Computed values

* MgGa₂Te₂Se₂ (C2): r²SCAN+rVV10 formation energy -0.74 eV/atom